DFT results

## LuO<sub>2</sub> [C2/m]
GGA-PBEsol results
calculated E<sub>gap</sub>: 3.67 eV

## PdNiGe [P4/nmm]
HSE results
calculated E<sub>gap</sub>: 0.00 eV

## Al<sub>3</sub>InP<sub>2</sub>Sb<sub>2</sub> [P3m1], (11-20)-oriented surface, 6.3 Å thick
HISS+SOC results
calculated E<sub>gap</sub>: 1.44 eV

## FrLuSe2 [R-3m], (11-20) surface, 4.1 Å film
HSE results
calculated E<sub>gap</sub>: 3.29 eV

## MgMo2Si2 [P4/mbm], (100) surface, 9.9 Å film
r²SCAN results
calculated E<sub>gap</sub>: 0.00 eV

## fluorite-type radium difluoride, (110)-oriented surface, 9.0 Å thick
GGA-PBEsol results
calculated E<sub>gap</sub>: 5.34 eV

## PtNb<sub>2</sub>, (101) film, ~12 Å thick, outermost Nb replaced by Ta
HSE results
calculated E<sub>gap</sub>: 0.00 eV

## orthorhombic V₃CuAg [Fmm2]
vdW-DF-cx results
calculated E<sub>gap</sub>: 0.00 eV

## Ag2H2F5 [Immm], (100) surface, 7.1 Å film
LDA results
calculated E<sub>gap</sub>: 0.50 eV

## Sn<sub>2</sub>Ge<sub>6</sub>SeS<sub>3</sub>Te<sub>4</sub> [Pm]
GW (G0W0 from PBEsol) results
remark: doubtful: the k-points may have missed a band edge, or a crossing of bands
calculated E<sub>gap</sub>: 0.32 eV

## Ti5O2 [C2/c], (001) surface, 8.0 Å film
LDA results
calculated E<sub>gap</sub>: 0.00 eV

## V<sub>2</sub>InYO<sub>8</sub> [I-4m2]
GGA-PBEsol results
calculated E<sub>gap</sub>: 2.55 eV